Compound  Symmetry  System  Theory  Four-phonon contribution to the total scattering rate of heat-carrying phonons at 400 K (BTE, r2SCAN+U) [%]  r2SCAN+U BTE phonon MFP at 50% thermal conductivity accumulation at 400 K [nm]
copper palladium oxide (CuPdO2)  I4_122, No. 98  temperature: 400  r2SCAN+U  13.8  113.6